Simulation summary

single Sb adatom at an A step (with a square microfacet) of Os(0001) by RPBE -> step attachment energy at the ascending step edge, relative to the terrace (negative if bound to the step) -1.064 eV
single indium adatom at the B-type step edge, with its triangular microfacet, on rhodium (111) by PBEsol -> step attachment energy at the ascending step edge, relative to the terrace (negative if bound to the step) -0.763 eV
single niobium adatom at the B-type step edge, with its triangular microfacet, on copper (111) by r²SCAN+rVV10 (remark: the adatom is metastable, as it's lower once it enters or rearranges the surface; functionals disagree on its spin) -> step attachment energy at the ascending step edge, relative to the terrace (negative if bound to the step) -1.033 eV
single Al adatom at a B-type step on Al(111) with W in every other edge site by r²SCAN+rVV10 (remark: the added element's arrangement is assumed) -> step attachment energy at the ascending step edge, relative to the terrace (negative if bound to the step) -1.338 eV
single palladium adatom at the B-type step edge, with its triangular microfacet, on hafnium (0001) by RPBE (remark: the program warned about an electronic state) -> step attachment energy at the ascending step edge, relative to the terrace (negative if bound to the step) -0.192 eV
Mg adatom at a close-packed Pt(100) step by RPBE -> step attachment energy at the ascending step edge, relative to the terrace (negative if bound to the step) -0.291 eV
single magnesium adatom at the B-type step edge, with its triangular microfacet, on gold (111) by PBEsol -> step attachment energy at the ascending step edge, relative to the terrace (negative if bound to the step) -0.640 eV